| crystal | space group | case | method | remark | result |
|---|---|---|---|---|---|
| In2GaN3 | P-3m1 | - | DFT-LDA | - | calculated band gap 0.3 eV |
| Cs4 S1 Se1 | R-3m | - | DFT (r2SCAN) | - | lattice constant a 5.869 Å; lattice constant c 28.78 Å; density 3.729 g/cm³; mean distance to the nearest neighbour 3.558 Å; mean distance from Cs to its 4 nearest neighbours 3.595 Å |
| As2 Ba1 Cu4 | Cmmm | at 20 GPa | DFT (r2SCAN) | - | lattice constant b 13.91 Å; density 8.397 g/cm³; mean distance to the nearest neighbour 2.441 Å; shortest distance from Cu to its first shell of neighbours 2.321 Å; change in volume -17.14 % |
| Ca1 Cu1 Ge2 Mn1 | I-4m2 | - | DFT (PBEsol) | - | lowest optical phonon at the zone centre (negative if imaginary) 94.59 cm⁻¹ |
| Mg2 Rh1 | C2/c | - | DFT-LDA | - | volume 16 Å³ per atom |
| Bi1 Cl6 In1 K2 | R3 | +3.38% [11-20]/[0001] shear strain | DFT (PBEsol) | - | lowest optical phonon at the zone centre (negative if imaginary) 49.78 cm⁻¹; mean electronic relative permittivity 3.821; long-wavelength refractive index (mean over directions) 1.955 |
| S1 Se1 Sr2 | P4/mmm | (110)-plane biaxial strain: -0.75% | DFT (r2SCAN) | - | calculated band gap 2.7 eV |
| P3 Pb1 Sb1 Sn2 Zn1 | P1 | (100)-plane biaxial strain: -1% | GAM | - | energy relative to the unstrained cell 0.940 meV/atom; mean in-plane stress, positive in tension -0.521 GPa |
| H2 Mg2 O3 | P-3m1 | uniaxially strained by -3% along [11-20] | r²SCAN+D3(BJ) | - | lowest optical phonon at the zone centre (negative if imaginary) 151.1 cm⁻¹ |
| Au2InAlS2Se2 | C2 | - | DFT (r2SCAN) | doubtful: two programs disagree under PBEsol | lattice constant b 11.73 Å; lattice constant c 5.687 Å; shortest distance from Au to its first shell of neighbours 2.316 Å; longest distance from Au to its first shell of neighbours 2.432 Å |
| Ge3C | Imm2 | - | mBEEF | - | density of states within about 0.2 eV of the Fermi level 0.187 states/eV per atom |
| Al1 Cd1 N3 Si1 | P21 | (100)-plane biaxial strain: -1.5% | DFT (PBEsol) | without LO-TO splitting | highest zone-center phonon frequency 911 cm⁻¹ |